Simulation summary

With r²SCAN, we obtain for monoclinic Y2AuZn (Pm, monoclinic) an Y 4d projected DOS at the Fermi level (states/eV per Y atom) of 0.91, an Au 5d projected DOS at the Fermi level (states/eV per Au atom) of 0.060 and a Zn 3d projected DOS at the Fermi level (states/eV per Zn atom) of 0.010.

With r²SCAN, we obtain for orthorhombic Zr3Co2Ru (Cmmm, orthorhombic) a Zr 4d projected DOS at the Fermi level (states/eV per Zr atom) of 0.60, a Co 3d projected DOS at the Fermi level (states/eV per Co atom) of 0.22 and a Ru 4d projected DOS at the Fermi level (states/eV per Ru atom) of 0.20.

Calculations on Ti5Os2 (R-3m) with r²SCAN yield a Ti 3d projected DOS at the Fermi level (states/eV per Ti atom) of 0.73 and an Os 5d projected DOS at the Fermi level (states/eV per Os atom) of 0.12.

With r²SCAN, we obtain for tetragonal Cr2Ni9Sb (P4/mmm, tetragonal) a Cr 3d projected DOS at the Fermi level (states/eV per Cr atom) of 1.13, a Ni 3d projected DOS at the Fermi level (states/eV per Ni atom) of 0.78, a Sb 5s projected DOS at the Fermi level (states/eV per Sb atom) of 0.025 and a Sb 5p projected DOS at the Fermi level (states/eV per Sb atom) of 0.29.

With r²SCAN, we obtain for tetragonal VFe5Si4 (P4/mmm, tetragonal) a V 3d projected DOS at the Fermi level (states/eV per V atom) of 1.08, a Fe 3d projected DOS at the Fermi level (states/eV per Fe atom) of 0.33 and a Si 3p projected DOS at the Fermi level (states/eV per Si atom) of 0.044.

With r²SCAN, we obtain for tetragonal Pd12Pt3Ag (P4/mmm, tetragonal) a Pd 4d projected DOS at the Fermi level (states/eV per Pd atom) of 1.27, a Pt 5d projected DOS at the Fermi level (states/eV per Pt atom) of 1.50 and an Ag 4d projected DOS at the Fermi level (states/eV per Ag atom) of 0.13.

Calculations on rhombohedral Nb2Be17 (R-3m, rhombohedral) with r²SCAN yield a Nb 4d projected DOS at the Fermi level (states/eV per Nb atom) of 0.99.

Calculations on orthorhombic PdSn3 (Cmcm, orthorhombic) with r²SCAN yield a Pd 4d projected DOS at the Fermi level (states/eV per Pd atom) of 0.23, a Sn 5s projected DOS at the Fermi level (states/eV per Sn atom) of 0.10 and a Sn 5p projected DOS at the Fermi level (states/eV per Sn atom) of 0.37.

Calculations on trigonal ScMgIr2Ga2 (P-3m1, trigonal) with r²SCAN yield a Sc 3d projected DOS at the Fermi level (states/eV per Sc atom) of 0.30, an Ir 5d projected DOS at the Fermi level (states/eV per Ir atom) of 0.24, a Ga 4s projected DOS at the Fermi level (states/eV per Ga atom) of 0.036 and a Ga 4p projected DOS at the Fermi level (states/eV per Ga atom) of 0.15.

Calculations on monoclinic HfTi4Mn (C2/m, monoclinic) with r²SCAN yield a Hf 5d projected DOS at the Fermi level (states/eV per Hf atom) of 0.48, a Ti 3d projected DOS at the Fermi level (states/eV per Ti atom) of 0.73 and a Mn 3d projected DOS at the Fermi level (states/eV per Mn atom) of 0.28.

Calculations on rhombohedral Sr2Ni17 (R-3m, rhombohedral) with r²SCAN yield a Sr 4d projected DOS at the Fermi level (states/eV per Sr atom) of 0.17 and a Ni 3d projected DOS at the Fermi level (states/eV per Ni atom) of 0.95.

With r²SCAN, we obtain for tetragonal ScMg14In (P4/mmm, tetragonal) a Sc 3d projected DOS at the Fermi level (states/eV per Sc atom) of 2.21, an In 5s projected DOS at the Fermi level (states/eV per In atom) of 0.12 and an In 5p projected DOS at the Fermi level (states/eV per In atom) of 0.48.